Computed values

Ga2ZnPd2Y (#164) / PBEsol / E_form: -0.70 eV atom⁻¹
Sn3Nb4 (#139), (101) facet, 3.5 Å thin film / r2SCAN / E_vac − EF: 3.73 eV
Mo2S2SeTe (#12), atomically thin sheet, 3L / r²SCAN+D3(BJ) / hole effective mass (harmonic mean over directions): 1.002 m₀
nickel monoboride (#63), neutral v_B center, 24-atom simulation cell, B-rich chemical potentials / PBEsol / formation energy: 0.25 eV
In8As7Sb (#121), Zn_In center (next to 3 As and 1 Sb), on 1 of 16 sublattice sites / r2SCAN / unit-cell edge length a: 6.116 Å / unit-cell edge length c: 24.65 Å / ⟨d⟩ from the doped site to its 4 NNs: 2.523 Å / change in cell volume per atom: -1.625 %
NbW4CN4 (P3m1), O substituting for N (site 2 of 4), 1 in 16 / optPBE-vdW (remark: doubtful: it includes the strain energy of another functional's geometry) / energy of substitution: -0.68 eV
CoZrSi3 (#65) / PBEsol / E_form: -0.75 eV atom⁻¹
HgRb2GeSe4 (#82) / N12-SX / calculated minimum direct band gap: 1.910 eV
Ag4HgGe2S7 (Cc) / AM05 / calculated width of the largest electronic gap close to EF: 0.585 eV / calculated HOMO-LUMO gap: 0.585 eV
CdSiN2 (Pna21), (010) surface, 10.0 Å film / HISS (remark: doubtful: it includes the strain energy of another functional's geometry) / surface energy: 1.97 J/m²
Ge3Si (#122), (110) facet, slab thickness 15.9 Å, H-passivated / r2SCAN / excess energy per unit surface area vs. the bulk and free H2 molecules: 0.308 J/m²
Hf2Ge (#140), W_Ge center, on 1 of 8 sublattice sites / HSE06 / energy of substitution: 4.12 eV
SnCuSb2 (#122), (110) facet, 6.5 Å thin film / r2SCAN / E_vac − EF: 4.91 eV
Ga4In3ScN8 (#6), C_N center (site 8 of 8), on 1 of 16 sublattice sites / PBEsol / energy of substitution: 3.17 eV
gadolinium cuprate (#139) / HSE06 / net magnetization: 2.00 μB/atom
Cs2TcBr6 (Fm-3m) / r2SCAN / mean atomic volume: 34.2 Å³/atom